Calculated properties

Cd2Zn2SSe3 [P-421m, #113] by SevenNet-0+D3(BJ) (machine-learned potential) → isotropic shear modulus μ (Hill approximation) 15.12 GPa, VRH Young's modulus 41.79 GPa, single-crystal elastic constant C11 69.49 GPa, single-crystal elastic constant C12 53.24 GPa, single-crystal elastic constant C13 53.01 GPa, single-crystal elastic constant C33 75.86 GPa